Computed values

Crystal, Symmetry, System, experiment, Functional, Result
CdHgTe2, P3m1, "Tl substituting for Hg, 1 in 9", -, r2SCAN, a-axis lattice constant 4.662 Å; lattice parameter c 7.626 Å; average bond length at the dopant site (4 nearest neighbors) 3.020 Å; volumetric strain based on volume per atom 1.372 %
HfSeTe, C2/m, "S substituting for Se, 1 in 12", -, r2SCAN+D3(BJ), a-axis lattice constant 14.49 Å; length of lattice vector b 3.865 Å; lattice parameter c 6.671 Å; average bond length at the dopant site (3 nearest neighbors) 2.533 Å; volumetric strain based on volume per atom -0.317 %
G-phase Al₁₂Mn, -, "Co_Al, with 8.33% cobalt", -, r2SCAN, a-axis lattice constant 7.311 Å; average bond length at the dopant site (11 nearest neighbors) 2.661 Å; volumetric strain based on volume per atom -4.099 %
M-type O₄TaY, -, "Ba_Ta, 1 out of 4", -, r2SCAN, a-axis lattice constant 7.394 Å; length of lattice vector b 11.30 Å; lattice parameter c 5.307 Å; average bond length at the dopant site (4 nearest neighbors) 2.547 Å; volumetric strain based on volume per atom 7.209 %
orthorhombic In₃N₇Sc₄, Immm, "Zn_In (site 2 of 2), 1 out of 6", -, r2SCAN, a-axis lattice constant 3.236 Å; length of lattice vector b 4.546 Å; lattice parameter c 22.39 Å; average bond length at the dopant site (6 nearest neighbors) 2.295 Å; volumetric strain based on volume per atom -1.293 %
CaMg2Pd9, P4/mmm, -, -, r2SCAN, a-axis lattice constant 4.004 Å; lattice parameter c 11.88 Å
rhombohedral La₃O₆Y, R3̄, "Zr_La, 1 out of 12", -, r2SCAN, a-axis lattice constant 10.03 Å; lattice parameter c 11.80 Å; average bond length at the dopant site (6 nearest neighbors) 2.163 Å; volumetric strain based on volume per atom -2.136 %
kesterite Cu₂Se₄SnZn, -, -, a = 5.681 Å (tetragonal), r2SCAN, a-axis lattice constant 5.699 Å; lattice parameter c 11.38 Å
orthorhombic O₅Sr₂Zn₃, Immm, -, -, HSE06, a-axis lattice constant 3.364 Å; length of lattice vector b 4.213 Å; lattice parameter c 18.31 Å; mass per unit volume 5.776 g cm⁻³; mean nearest-neighbor separation 2.115 Å; smallest interatomic separation 1.941 Å
monoclinic Au₂Pt₇Sr₃, C2/m, -, -, r2SCAN, a-axis lattice constant 9.550 Å; length of lattice vector b 5.514 Å; lattice parameter c 9.550 Å
stannite-type Cu₂HgSiTe₄, -, -, a = 6.095 Å (tetragonal), HSE06, a-axis lattice constant 6.153 Å; lattice parameter c 11.92 Å
hexagonal Cu₂PdSn₂, P6̄m2, -, -, r2SCAN, a-axis lattice constant 4.437 Å; lattice parameter c 5.273 Å; mass per unit volume 8.697 g cm⁻³; mean nearest-neighbor separation 2.563 Å; smallest interatomic separation 2.527 Å